Simulation summary

DFT (LDA) gives a two-dimensional structure of NbSn2S6 (P-31m) (3 monolayers) a density of electronic states g(E) within roughly 0.2 eV on either side of the Fermi level of 0.218 states/eV per atom.
DFT (LDA) gives a thin (0001)-oriented layer of La2Pt6Zn (thickness ≈ 12 Å, indices referred to the ordered cell, Ir substituted for the outermost Pt) a density of electronic states g(E) within roughly 0.2 eV on either side of the Fermi level of 1.012 states/eV per atom.
HISS predicts that Zr4InC2S (P-6m2) has a density of electronic states g(E) within roughly 0.2 eV on either side of the Fermi level of 0.173 states/eV per atom.
DFT (LDA) gives a thin (110)-oriented layer of V5Cr3 (around 8 angstroms thick, outermost chromium swapped out for titanium) (remark: doubtful) a density of electronic states g(E) within roughly 0.2 eV on either side of the Fermi level of 1.363 states/eV per atom.
DFT-HSE06 predicts that the (010) face of MnFe4Ni (Amm2) (5.7-Å-thick slab) has a density of electronic states g(E) within roughly 0.2 eV on either side of the Fermi level of 0.221 states/eV per atom, a spin polarisation in the vicinity of the Fermi level of -16.28 % and a largest single-site spin moment (m_max) of 4.202 Bohr magnetons.
vdW-DF3-opt1 predicts that Ti3N (R-3c) has a density of electronic states g(E) within roughly 0.2 eV on either side of the Fermi level of 0.826 states/eV per atom.
DFT-r2SCAN gives the (010) face of PdAg4Sn (C2/m) (4.3-Å-thick slab) (remark: doubtful) a density of electronic states g(E) within roughly 0.2 eV on either side of the Fermi level of 0.185 states/eV per atom.
TM predicts that Nb5In2 (C2/m) has a density of electronic states g(E) within roughly 0.2 eV on either side of the Fermi level of 0.909 states/eV per atom.
WC gives Sn (P63/mmc) a density of electronic states g(E) within roughly 0.2 eV on either side of the Fermi level of 0.058 states/eV per atom.
DFT-HSE06 predicts that the (110) face of TiVWMn (F-43m) (8.5-Å-thick slab) has a density of electronic states g(E) within roughly 0.2 eV on either side of the Fermi level of 0.858 states/eV per atom.
DFT-HSE06 gives the (10-10) face of Y2Fe3Al (P63/mmc) (13.4-Å-thick slab) a density of electronic states g(E) within roughly 0.2 eV on either side of the Fermi level of 0.402 states/eV per atom, a spin polarisation in the vicinity of the Fermi level of -5.70 % and a largest single-site spin moment (m_max) of 3.184 Bohr magnetons.
r2SCAN+SOC predicts that TiPo (P63/mmc) has a density of electronic states g(E) within roughly 0.2 eV on either side of the Fermi level of 0.772 states/eV per atom and a mean magnitude of the group velocity on the Fermi surface of 1.955 10⁵ m/s.